First-principles data

Al4N3P in Pm, Si substituting for N (site 2 of 3), 1 in 12 / PBEsol / substitution energy: 5.6 eV